First-principles data

According to r²SCAN, the (110) BaSr$_{2}$Ca$_{3}$ surface (space group P4/mmm) (9.7 Å thick layer) has a mean distance to the nearest neighbour of 3.898 Å and a shortest distance between two atoms of 3.847 Å.